clean In$_2$O$_3$(111) slab with the bixbyite structure, ligand transfer O* + MoF6 → O-MoF5* + F*, which hands F to a top In atom (originally bonded to 5 O), 1.78 nm² surface cell / r2SCAN+rVV10 (remark: the ligand ends on another atom) / F-In distance in the product between the atoms that were meant to bond 3.92 Å / length of the newly formed Mo-O bond in the product 1.77 Å